DFT results

When ordered Mg0.2Hg0.8S [No. 160] is calculated with r2SCAN, the formation energy per atom is -0.51 eV atom⁻¹. When La2YCd3 [No. 164] is calculated with SCAN (remark: doubtful: it includes the strain energy of another functional's geometry), the formation energy per atom is -0.43 eV atom⁻¹.